First-principles data

formula & symmetry & method & enthalpy of formation [eV/atom] \\
\hline
rhombohedral InYSe$_3$ & R3m & rev-vdW-DF2 & -1.2 \\
monoclinic Ga$_3$AlP$_2$Sb$_2$ & C2 & PET-OMAD-S+D3(BJ) (machine-learned potential) & -0.2 \\